Simulation summary

When a Ge dangling bond back-bonded to three O atoms near the GeO2/Ge(001) interface (3.7 Å into the amorphous GeO2 from interface 2, total charge 0, reaction: Ge-H + HF → Ge-F + H2) is calculated with RPBE + transition-state theory with a kT/h prefactor (remark: one path at one site in one model; not checked against measurements), the log10 of the ZPE-corrected forward rate constant in s⁻¹ at 125 °C is -7.9, the log10 of the ZPE-corrected forward rate constant in s⁻¹ at 400 °C is 0.9, the log10(k_reverse [s⁻¹]) at 125 °C, incl. ZPE is -11.8 and the log10(k_reverse [s⁻¹]) at 400 °C, incl. ZPE is -1.5. We ran rev-vdW-DF2//r2SCAN+rVV10 on the reaction [C2H5O]* + MoCl5 → Cl* + [C2H5O]MoCl4 at a full inhibitor layer of ethanol (bound by EtOH + OH* → C2H5O* + H2O; 5.4 per nm²) on a-Al2O3 (7.2 OH/nm²) (1.11 nm² of surface per supercell) (remark: not checked against measurements; in the adsorbed product the ligand only bridges to the surface; one patch of a glass that a learned potential made; the slab has a lower form) and found that its energy change of reaction from isolated reactants to adsorbed products is -1.61 eV. When interstitial Ni in monoclinic HfO2 in P21/c (charge 0, atom: Ni with 4 O at 1.87 to 2.31 Å and 5 Hf at 2.59 to 2.75 Å, part of the defect) is calculated with r2SCAN ΔSCF (remark: such values missed their lab check, which had only other elements; less sure, as charge may have moved towards the hole), the Ni 2p XPS chemical shift vs. interstitial Ni (q = +2) is -4.09 eV and the final-state relaxation contribution to the Ni 2p BE shift (reference: Ni interstitial at charge +2) is -0.65 eV. When the aqueous hydrolysis of the silicon model compound SiH2(OH)-SiH3 at the Si-Si bond (direct mechanism in pure water, no adduct, 3 extra explicit H2O) is calculated with LC-ωPBE-D3(BJ)/SMD//B3LYP-D4 (remark: this method missed its lab check; the change with temperature is unreliable), the base-10 logarithm of the per-bond Eyring rate (s⁻¹) in neat water at 80 °C is -5.7 and the base-10 logarithm of the per-bond Eyring rate (s⁻¹) in neat water at 160 °C is -3.7. We ran r2SCAN+rVV10 on a surface Ir atom (bonded to 9 Ir, and to Cl of the adsorbate; 1.2 Å below the adsorbate-free surface's top heavy atom) beside reacted HCl (split into Cl (on Ir) and H (on Ir)) on Ir(111)-(2×2)-O (θ = 1/4, fcc sites) (adsorbed at an areal density of 0.98/nm²) (remark: other products may be lower) and found that its minimum bond distance r_min(Ir–Ir) is 2.71 Å, its longest Ir–Ir bond length is 2.74 Å and its iridium–chlorine bond distance to the adsorbate is 2.29 Å. When the N_Al defect in wurtzite AlN (charge 0, Cs symmetry, atom: the defect's N, with 3 N as neighbours) is calculated with r2SCAN, the highest local vibrational mode (LVM) frequency with only this atom allowed to move is 612 cm-1, the second-highest vibrational wavenumber from the single-atom partial Hessian (all other atoms frozen) is 579 cm-1 and the Einstein wavenumber along the softest principal axis (all other atoms fixed) is 555 cm-1. We ran r2SCAN on an O atom (bonded to 4 In; 2.29 Å from the defect) at an O vacancy (charge +2; the missing O was bonded to 4 In and 1 Ga; nearest metals Ga at 2.2 Å, In at 2.2 Å, In at 2.4 Å, In at 2.5 Å and In at 2.6 Å) in indium gallium oxide (amorphous, 3 In per 1 Ga) (remark: such values missed their lab check; a learned potential made the glass; includes a lasting rearrangement of the glass) and found that its NQCC C_Q for ¹⁷O is 0.57 MHz and its electric field gradient asymmetry parameter is 0.44. We ran r2SCAN+rVV10 on the band of the rock of CH2 bonded to C and N (mixed with the rock of CH3 bonded to C; 3 modes per cell) at the reacting site after the step Si-H* + Hf(NEtMe)4 → Si-Hf(NEtMe)3* + HNEtMe on Si(100)-(2×1), with one H on each dimer atom (1.2 nm² cell) (remark: the product may have lower forms) and found that its harmonic band position averaged over modes with intensities as weights is 792 cm-1 and its harmonic frequency ω of the deuterated analog (D for H) is 587 cm-1. When an O atom (neighbours Ga at 1.96 Å (which has 5 O), Zn at 2.10 Å (5 O), In at 2.13 Å (5 O), Ga at 2.20 Å (4 O); 1.94 Å from the defect) at an O vacancy (charge +1; the missing O was bonded to 1 In and 2 Ga; nearest metals Ga at 1.7 Å, Ga at 1.9 Å, In at 2.6 Å, Ga at 3.1 Å and Zn at 3.4 Å) in amorphous InGaZnO_x (In/Ga/Zn molar ratio 2/1/2) is calculated with LAK on r2SCAN geometries (remark: not checked against measurements; a learned potential made the glass; this form is never the stable one in HSE06), the isotropic component of the ¹⁷O hyperfine tensor is -42.2 MHz, the oxygen-17 principal hyperfine parameter A of smallest magnitude is -32.0 MHz, the intermediate-magnitude principal component of the oxygen-17 hyperfine interaction is -32.3 MHz and the oxygen-17 principal hyperfine parameter A of largest magnitude is -62.4 MHz. We ran HSE06-D3(BJ)//r2SCAN+rVV10 on the reaction HfI2* + 2 F* → Hf vacancy + HfF2I2(g) at a top Hf atom (originally bonded to 6 F) on amorphous-phase HfF4 (periodic surface cell, 1.39 nm² in area) (remark: not checked against measurements; one site of one small amorphous model) and found that its desorption energy (E_des) of the etch product is 2.78 eV. When O-site N in amorphous In-Ga mixed oxide ([In]:[Ga] = 2:1) (where the host O had bonds of 1.83 Å to Ga and 2.11 and 2.19 Å to In, Fermi level at the bottom of the conduction band, with respect to 1/2 N2 and 1/2 O2) is calculated with HISS (remark: a learned potential made the glass; not checked against measurements, and a related check on crystals missed; a single hole may be bound too weakly; one site in one model), the formation energy at charge 0 is 4.68 eV. We ran r2SCAN-D4//ωB97X-D3(BJ) on the gas-phase ion-pair formation e⁻ + Hf(SiMe3)Cl3 → HfCl3⁻ + SiMe3⁺ + e⁻ (remark: not checked against measurements) and found that its thermochemical threshold at 0 K is 7.72 eV. We ran PBE0-D3(BJ)//ωB97X-D3(BJ) on gas-phase ReO(NH2) fragmentation yielding ReO and NH2 (remark: not checked against measurements; a ground state's spin is unsure; lacks the spin-orbit correction) and found that its bond dissociation energy at 0 K is 4.25 eV. We ran scalar-relativistic r2SCAN on the isolated neutral P–Pb diatomic system (putative electronic ground state) and found that its E_HOMO at R = 0.7 Å is -3.64 eV, its E_HOMO at R = 0.8 Å is -3.17 eV, its E_HOMO at R = 0.9 Å is -3.33 eV, its E_HOMO at R = 1 Å is -3.59 eV, its E_HOMO at R = 1.1 Å is -3.82 eV and its E_HOMO at R = 1.2 Å is -4.06 eV. When Al-substituted rutile TiO2 (16-f.u. supercell, 2 Al_Ti, 1 oxygen vacancy) (lowest arrangement found, (101) film at 0% biaxial strain, space group Cm, the ideal rutile cell's axes, single domain at 0 K and fixed strain) is calculated with PBEsol (remark: the same calculation in r2SCAN+rVV10 missed its lab check; functionals give different space groups; for one orientation of the dopants; the cell is polar, so this may be a frozen ferroelectric's response; undoped rutile TiO2 comes out much too soft), the average total (electronic + ionic) dielectric constant is 171, the zero-frequency dielectric constant for E ⊥ film plane is 252, the static k-value in the a direction is 115, the static κ along the b axis is 115 and the zero-frequency relative permittivity for E ∥ c is 284. We ran ωB97M-V//ωB97X-D3(BJ) on gaseous ZnCl(iPr-amd) (name: chloro(N,N'-diisopropylacetamidinato)zinc) and found that its cation energy change on optimisation from the neutral molecule's geometry is -0.19 eV. When the reaction O-Zr(C5H5)(NMe2)2* + H → O-Zr(C5H5)(NMe2)(NMeCH2)* + H2 (hydrogen abstraction by a radical; following O-H* + ZrCp(NMe2)3 → O-Zr(C5H5)(NMe2)2* + HNMe2; the grafted Zr is bonded to one O of the surface) on hydroxylated α-cristobalite SiO2(101) (single silanols, 4.9 OH/nm²) (simulation box cross-sectional area: 1.63 nm2) is calculated with HSE06-D3(BJ)//r2SCAN+rVV10 (remark: not checked against measurements), the E(separated products) − E(separated reactants) is -0.55 eV, the E(adsorbed products before desorption) − E(separated reactants) is -0.61 eV and the energy of desorption of the volatile reaction product is 0.06 eV. We ran r2SCAN+rVV10 on rescaled rev-vdW-DF2 geometries on S in place of one Ni atom 3.8 Å below the Ni-terminated δ-Ni2Si(100) surface (axes b < a < c, S relaxes off the site) (remark: the same calculation in rev-vdW-DF2 missed its lab check on pure metals; the clean slab may be magnetic) and found that its substitutional formation energy (S from H2S(g) − H2(g), Ni to ferromagnetic solid Ni) is 1.91 eV. When one Au atom on free-standing monolayer h-BN with a single B vacancy whose 3 rim atoms are replaced by O is calculated with RPBE on r2SCAN+rVV10 geometries (remark: the same calculation in r2SCAN+rVV10 missed its lab check), the binding energy at the most stable site, relative to the free atom (positive = bound) is -0.17 eV, the transition-state energy for penetration relative to the free atom is 3.60 eV, the lowest-energy-site energy with respect to an adatom on the pristine monolayer is -0.02 eV and the energy at the through-sheet saddle point with respect to an adatom on the defect-free sheet is 3.41 eV. We ran PBEsol ΔSCF on r2SCAN+rVV10 geometries on a C atom (in C6H7; bonded to 3 H and C) of reacted Pt(MeCp)Me3 (split into C2H6Pt (on Ru), C6H7 (on Ru) and CH3 (on Ru)) on bare Ru(0001) (coverage 0.99 per nm²) (remark: not checked against measurements; other products may be lower) and found that its core-level C 1s binding-energy shift (relative to C bonded to 3 H and C in gaseous Pt(MeCp)Me3, after adding the adsorbate-free surface's work function) is -1.27 eV. We ran DLPNO-CCSD(T)/CBS//B3LYP-D4 plus ωB97M-V/SMD solvation on the aqueous cleavage of the Si-N bond of Si(NH2)2-NH in the ring Si(NH2)2NH(SiH2NH) (a cluster model of silicon nitride) by water (3 further explicit waters, in pure water, associative path) (remark: this method missed its lab check; the change with temperature is unreliable; ωB97M-V's Si-N barriers are far below those from measured etch rates) and found that its base-10 logarithm of the per-bond Eyring rate (s⁻¹) in neat water at 80 °C is -0.8 and its base-10 logarithm of the per-bond Eyring rate (s⁻¹) in neat water at 160 °C is 0.2. We ran harmonic transition-state theory on RPBE//rev-vdW-DF2 on the surface dissociation step TiHF* + * → TiH* + F* on N/Ti-terminated TiN(100) and found that its log10 of the forward rate coefficient in s⁻¹ at 200 °C is -4.0, its log10 of the forward rate coefficient in s⁻¹ at 300 °C is -1.1, its log10 of the forward rate coefficient in s⁻¹ at 400 °C is 0.9 and its log10 of the reverse rate constant in s⁻¹ at 300 °C, per site at unit coverages is 10.3. We ran ωB97M-V//ωB97X-D3(BJ) on the gas-phase dissociation VO(OMe) → VO + OCH3 (remark: not checked against measurements) and found that its bond dissociation energy at 0 K is 4.02 eV. We ran CCSD(T)//ωB97X-D3(BJ) on the gas-phase dissociative electron attachment e⁻ + AlMe2(vinyl) → AlMe(vinyl)⁻ + CH3 (remark: not checked against measurements) and found that its thermochemical threshold at 0 K is 2.47 eV. We ran r2SCAN+rVV10 on a shorted capacitor of tetragonal (P4mm) BaTiO3 (001) between Al(001) electrodes (17 cation planes thick, ending in BaO, fcc Al strained to fit the film, abrupt single-domain model, planes counted from the interface that the polarization points away from) (remark: not checked against measurements; an electrode reconstructed) and found that its cation ⟨q_Bader⟩ in cation layer 7 is 1.56 e, its cation ⟨q_Bader⟩ in cation layer 8 is 2.26 e, its cation ⟨q_Bader⟩ in cation layer 9 is 1.55 e, its cation ⟨q_Bader⟩ in cation layer 10 is 2.25 e, its cation ⟨q_Bader⟩ in cation layer 11 is 1.55 e and its cation ⟨q_Bader⟩ in cation layer 12 is 2.25 e. We ran rev-vdW-DF2 on the (201) surface of cubic CoSi in No. 198 (outer planes as cut: Si/Co/Co/Co at depths of 0.0/0.2/0.3/0.8 Å) (remark: not checked against measurements) and found that its surface energy per unit area (at mid-range chemical potentials) is 2.93 J/m2, its surface energy per unit area (Si-poor limit) is 2.78 J/m2 and its surface energy per unit area (Si-rich limit) is 3.09 J/m2. When NH2 on O-precovered Rh(111) (9.9 O/nm²) (slab area 1.01 × 10⁻¹⁴ cm² per cell) is calculated with rev-vdW-DF2 (remark: the layer rearranges into a higher form than its reference, and a lower one may exist; the search may have missed a lower arrangement of the layer), the net Bader charge of the adsorbate is -0.11 e, the adsorption-induced work function change is -0.66 eV and the highest harmonic wavenumber of the adsorbate is 3420 cm-1. When the reaction 2 CoCp2(g) + 9 AlH3(N(CH3)3)(g) → Co2Al9(s) + 9 N(CH3)3(g) + 10 C2H4(g) + 7/2 H2(g) is calculated with ωB97M(2) with measured sublimation enthalpies and rev-vdW-DF2's formation energy of the solid (remark: the same calculation in ωB97M-V missed its lab check), the ΔH_rxn(298 K) is -0.34 eV. When cubic Ca3Ge4Ir4 in No. 217 (geometry optimized at the r²SCAN level) is calculated with PBEsol, the product of bulk resistivity and electron mean free path, ρ₀λ, for constant mean free path is 29.9 ×10⁻¹⁶ Ω m². We ran DD-PBE0 on HSE06 geometries on the Ni_In defect in bixbyite In2O3 (charge -1, spin 1, on the In site with 6 O at a mean 2.18 Å, about S6 symmetry, nucleus: O with 3 In at 2.11 to 2.19 Å and 1 Ni at 2.15 Å, 2.15 Å from the atom with the most spin, mean of 6 alike) and found that its a_iso(¹⁷O) is -18.1 MHz, its axial component of the ¹⁷O hyperfine tensor, (A∥ − A_iso)/2 is -3.81 MHz, its nuclear quadrupole coupling constant of ¹⁷O is 1.44 MHz and its spin density integrated over the atom's Voronoi cell is 0.036 electrons. When an ordered monolayer of the phosphonic acid C6H7O3P (R-PO(OH)2 → RPO3* + H2, R = phenyl) on clean Mo(110) (4.77 molecules per square nanometre, with 2 in the computational cell) is calculated with r2SCAN+rVV10 on rev-vdW-DF2 geometries (remark: this kind of calculation missed its lab check; such changes were mostly too negative), the Φ_coated − Φ_uncoated is -2.20 eV. We ran r2SCAN on an In atom (neighbours O at 2.06, 2.10, 2.13, 2.14 and 2.36 Å; nearest metal In at 3.35 Å; 5.59 Å from the defect) at an O vacancy holding one H (charge 0; as H on metal; the missing O was bonded to 1 In, 1 Ga and 1 Zn; nearest metals Ga at 1.9 Å, In at 2.0 Å, Zn at 2.3 Å, In at 2.8 Å and Ga at 3.0 Å) in amorphous InGaZnO_x (In/Ga/Zn molar ratio 3/2/1) (remark: a learned potential made the glass; it may ionize in a larger cell; this form is never the stable one in HSE06) and found that its spin-up minus spin-down s-electron count in the atomic PAW sphere is 0.004 electrons, its np↑ − np↓ within the atomic PAW sphere is 0.001 electrons and its atomic d spin population ρd within the PAW radius is 0.000 electrons.